{"compound": "NiPb₃Y₅", "space_group": "P6₃/mcm", "system": "Pb_Y⁰ center (8-fold site), supercell size: 36 atoms", "method": "GGA-PBEsol", "density of states within about 0.4 eV of the Fermi level [states/eV per atom]": 0.707}